Calculated properties

| Formula | Space group | Functional | Result |
|---|---|---|---|
| triclinic Na₅B₃O₆(C₂O₄) | P1̄ | DD-r2SCANH | theoretical band gap 8.63 eV |
| B3 beryllium telluride | - | r²SCAN | V/N 22.8 Å3/atom |
| CdPdF6 | R-3 | HSE06 | theoretical lowest direct bandgap 4.08 eV |
| orthorhombic GaAlTe₃ | Pcca | r2SCAN+rVV10 | ρ 4.80 g/cc; E_compound − E_competing phases 32 meV/atom; cohesive energy (E_coh) 3.28 eV/atom |